DFT results

compound, symmetry, functional, static ε_r
Cu2HgO4, I4_1/a, r²SCAN, 15.9